BaSr2Zn intermetallic [P4mm]; DFT (PBEsol); ρ_0λ within the basal plane: 21.77 10⁻¹⁶ Ω m²; ρ × λ parallel to the c axis: 25.18 10⁻¹⁶ Ω m²; Voigt-Reuss-Hill Poisson ratio ν_VRH: 0.220; longitudinal wave speed c_L in a polycrystal: 2.884 km/s; transverse sound velocity v_t of the polycrystalline aggregate: 1.728 km/s; elastic Debye temperature θ_D: 164.7 K
magnesium scandium zirconium carbide (MgScZr2C) [P4/mmm]; DFT (PBEsol); ρ_0λ within the basal plane: 16.40 10⁻¹⁶ Ω m²; ρ × λ parallel to the c axis: 17.71 10⁻¹⁶ Ω m²; Voigt-Reuss-Hill Poisson ratio ν_VRH: 0.208; longitudinal wave speed c_L in a polycrystal: 6.912 km/s; transverse sound velocity v_t of the polycrystalline aggregate: 4.195 km/s; elastic Debye temperature θ_D: 518.3 K